Computed values

Formula; System; Functional; Remark; Harmonic wavenumber (intensity-weighted mean) [cm-1]
alpha-cristobalite SiO₂(101) with mixed OSiMe3/OH termination (2.4 and 2.4 groups/nm², respectively); band of the antisymmetric deformation of CH3 bonded to Si (4 modes per cell) at the reacting site before the step O-H* + SiMe3(NMe2) → O-SiMe3* + HNMe2, 1.6 nm² supercell; rev-vdW-DF2; "such values missed their lab check in r2SCAN+rVV10; one of several forms of this termination"; 1409